Calculated properties

hexagonal Ca<sub>3</sub>AgGa<sub>3</sub>Si<sub>2</sub> (space group P-62m) by r²SCAN => imaginary part of the interband dielectric function at 0.5 eV 8.1, imaginary part of the interband dielectric function at 0.75 eV 12, imaginary part of the interband dielectric function at 1 eV 26, imaginary part of the interband dielectric function at 1.25 eV 42, imaginary part of the interband dielectric function at 1.5 eV 29, imaginary part of the interband dielectric function at 2 eV 36